Calculations on a substitutional C atom next to the F interstitial in elemental silicon-I (charge +1, C1 but nearly Cs symmetry, local vibrational mode: the highest of 4, mainly a stretch of Si-C) with DFT-r2SCAN yield an isotope shift of the harmonic wavenumber (¹³C in place of ¹²C at the defect's C) of -21.1 cm-1 and an isotope shift of the harmonic wavenumber (³⁰Si in place of ²⁸Si at a Si 1.73 Å from the defect's F) of -3.0 cm-1.
Calculations on Si on the C site in 4H-carborundum (space group P6_3mc) (4H polytype, charge +1, nearly C3v symmetry, local vibrational mode: the only one, in a phonon gap) with DFT-r2SCAN (remark: its lab check passed, but had no case like this; may depend on the cell's size and k-points) yield an isotope shift of the harmonic wavenumber (³⁰Si in place of ²⁸Si at the defect's Si) of -10.0 cm-1.